DFT results

compound, symmetry, case, theory, "near-Fermi-level density of states (DOS, window half-width ≈ 0.2 eV) [states/eV per atom]"
W2Si(0 1 0) surface, Fddd, 4.2 Å thick film, DFT-HSE06, 0.390